r²SCAN run on Mg substituting for Ru at the Σ3 (112)[1-10] symmetric tilt grain boundary in CsCl-type RuAl, substituting on the most compressed Ru site, one solute atom per 0.87 nm² (remark: not checked against measurements; the host has moments that may be an artifact) finished: segregation energy from a substitutional site in bulk RuAl (negative if bound) = 0.24 eV